formula, symmetry, system, functional, remark, result
triclinic AgAlP₂SeS₅, P1, -, PET-MAD-S 1.6+D3(BJ) (machine-learned potential), -, Voigt–Reuss–Hill shear modulus 18.58 GPa; Hill-averaged Young's modulus 47.18 GPa; Voigt-Reuss-Hill Poisson ratio ν_VRH 0.270
rhombohedral ordered Cd₀.₄Hg₀.₆Se, R3m, -, BEEF-vdW, -, V/N 31.4 A^3/atom
rhombohedral ordered YP₀.₈Sb₀.₂, R3̄m, -1.5% equibiaxial strain in (101̄0), PET-OMAD-S (machine-learned potential), -, E_strain 5.150 meV per atom; average in-plane stress (tensile positive) -2.409 GPa
tetragonal Fe₂Ir₂Co₂GaSi, P4̄m2, -, HSE03, -, net magnetization 1.35 μB/atom
rhombohedral YSc₇N₈, R3̄m, -, SevenNet-0 (machine-learned potential), -, minimum optical phonon frequency ω_min at the Γ point (imaginary modes negative) 66.28 1/cm
rhombohedral LaMnP₂, R3̄m, lattice fixed to that of LaTiP₂, optB88-vdW, -, net magnetization 0.65 μB/atom
orthorhombic BaAg₂MnS₄, I222, -, SevenNet-0 (machine-learned potential), doubtful: it relaxed to a cell whose proportions differ from the given one's by over 8%; without LO-TO splitting, highest optical phonon frequency at Γ 338 1/cm
monoclinic PbSn₄HgSe₆, P2/m, -, MACE-MPA-0 (machine-learned potential), -, V/N 27.4 A^3/atom
Na4CuP2, R-3m, -, MACE-MPA-0 (machine-learned potential), -, bulk modulus B 34 GPa
SnSi2, Pm, -, r2SCAN, -, heat of formation 0.15 eV per atom
hexagonal Ta₄SnC₂As, P6̄m2, "+2.4% (0001) biaxial strain, out-of-plane dimension fixed", PBEsol, -, DOS within ~0.2 eV of EF 0.402 states/eV per atom; E_strain 20.84 meV per atom; average in-plane stress (tensile positive) 8.952 GPa
monoclinic MnBPb, P2₁/m, moments alternating up-down-up-down, r2SCAN, doubtful, energy relative to the solution from a ferromagnetic initial guess -87.27 meV per Mn atom
hexagonal MoCu₅, P6̄2m, -, PBEsol, -, DOS within ~0.2 eV of EF 0.526 states/eV per atom; Voigt–Reuss–Hill shear modulus 63.35 GPa; Hill-averaged Young's modulus 170.7 GPa; elastic stiffness coefficient c11 288.6 GPa; elastic stiffness coefficient c12 171.2 GPa; elastic stiffness coefficient c13 111.0 GPa
AgBiTe2, R-3m, started as R-3m, HSE06, doubtful: it includes the strain energy of another functional's geometry, heat of formation -0.18 eV per atom
monoclinic PbSn₅Se₆, C2/m, -, PBEsol, -, heat of formation -0.45 eV per atom
trigonal Zr₂PtS₂Se₄, P3m1, -, HSE06+D3(BJ), doubtful: it includes the strain energy of another functional's geometry, heat of formation -1.27 eV per atom
trigonal Co₆NiGe₄, P3m1, -, r2SCAN, doubtful, minimum optical phonon frequency ω_min at the Γ point (imaginary modes negative) -64.48 1/cm
hexagonal InAl₂C, P6₃/mmc, under an applied pressure of 2 GPa, r2SCAN+rVV10, -, DOS within ~0.2 eV of EF 0.118 states/eV per atom
trigonal MoGeO₂, P3m1, -, RPA@r2SCAN, -, heat of formation -1.16 eV per atom
trigonal Ni₄Cu₅Ru₃, P3m1, -, r2SCAN, -, heat of formation 0.24 eV per atom
monoclinic C₆H₆S₆, P2₁/c, under an applied pressure of 3 GPa, r2SCAN, doubtful, directional harmonic mean hole mass ⟨1/mh*⟩⁻¹ 3.555 m₀
tetragonal PbGeSi₄N₈, I4̄, -, r2SCAN, -, directional harmonic mean hole mass ⟨1/mh*⟩⁻¹ 1.470 m₀; Voigt–Reuss–Hill shear modulus 114.6 GPa; Hill-averaged Young's modulus 294.1 GPa; elastic stiffness coefficient c11 338.6 GPa; elastic stiffness coefficient c12 173.9 GPa
trigonal Ru₅Co₇, P3m1, -, PBEsol, -, net magnetization 0.84 μB/atom
orthorhombic Ir₂PtNiSi₄, Amm2, -, WC, -, calculated VBM–CBM gap 0.00 eV
tetragonal CaPt₂GaPb, P4/nmm, -1.6% equibiaxial strain in (001), r2SCAN, -, V/N 20.9 A^3/atom
monoclinic Sb₂O₃, P2₁/m, under an applied pressure of 6 GPa, r2SCAN+D3(BJ), -, longest center-to-vertex distance in the Sb coordination polyhedron 2.014 Å; volume strain εV -14.48 %
monoclinic NpSi₂, C2/c, +1.5% equibiaxial strain in (001), PBEsol, -, V/N 17.9 A^3/atom
hexagonal Sc₄InSnC₂, P6̄m2, lattice fixed to that of Ti₄InSnC₂, r2SCAN, -, DOS within ~0.2 eV of EF 0.272 states/eV per atom; Voigt–Reuss–Hill shear modulus 94.86 GPa; Hill-averaged Young's modulus 247.1 GPa; elastic stiffness coefficient c11 313.5 GPa; elastic stiffness coefficient c12 166.2 GPa; elastic stiffness coefficient c13 132.4 GPa
SrZrO3, Cmcm, -, TPSS, -, calculated VBM–CBM gap 3.68 eV
Ti2Hf2O7, C2/m, -, LAK, doubtful: it includes the strain energy of another functional's geometry, heat of formation -3.40 eV per atom
tetragonal NbPt₂Ni, I4/mmm, -, PET-OMat-S (machine-learned potential), -, Voigt–Reuss–Hill shear modulus 94.25 GPa; Hill-averaged Young's modulus 249.1 GPa; elastic stiffness coefficient c11 304.6 GPa; elastic stiffness coefficient c12 199.9 GPa; elastic stiffness coefficient c13 187.8 GPa; elastic stiffness coefficient c33 331.6 GPa
orthorhombic La₂SbTe, Imma, -, r2SCAN, -, V/N 34.7 A^3/atom